DFT results

compound & case & method & d(Ti–Br) for the bond formed by the reaction [angstrom] & Ti-Br MBO (bond formed on reaction) \\
\hline
intermediate species in the vapor-phase ligand exchange of TiBr$_{4}$ with TiCl$_{4}$ producing TiBr$_{3}$Cl and TiBrCl$_{3}$ & singlet, with both the old and the new bonds & ωB97X-D3(BJ) & 2.54 & 0.68 \\